DFT results

When Cd$_2$SSe (space group P6$_3$mc) is calculated with PET-MAD-S 1.6 (machine-learned potential), the volume is 27.0 Å³ per atom.
When a free-standing 2D crystal of palladous bromide (PdBr$_2$) (lattice fixed to that of NiBr$_2$) is calculated with DFT (PBE), the electronic DOS in a window of about ±0.2 eV centered on the Fermi energy is 1.968 states/eV per atom.